DFT results

RPBE gives a single Ir adatom at an A step (with a square microfacet) of Au(111) (remark: the same calculation in r2SCAN+rVV10 missed its lab check on metal adatoms; the adatom is metastable, as it's lower once it enters or rearranges the surface) an adsorption energy at the step's foot, from the free atom (negative if bound) of -4.025 eV. PBEsol gives a single iron adatom at a close-packed step of Ta(110) (remark: the same calculation in r2SCAN+rVV10 missed its lab check on metal adatoms) an adsorption energy at the step's foot, from the free atom (negative if bound) of -5.659 eV. PBEsol predicts that a single rhodium adatom at a close-packed step of Ag(100) (remark: the same calculation in r2SCAN+rVV10 missed its lab check on metal adatoms; the adatom is metastable, as it's lower once it enters or rearranges the surface) has an adsorption energy at the step's foot, from the free atom (negative if bound) of -4.547 eV. r2SCAN+rVV10 predicts that a single molybdenum adatom at a close-packed step of Pt(100) (remark: this method missed its lab check on metal adatoms; the adatom is metastable, as it's lower once it enters or rearranges the surface; the program warned about an electronic state; functionals disagree on its spin) has an adsorption energy at the step's foot, from the free atom (negative if bound) of -6.024 eV.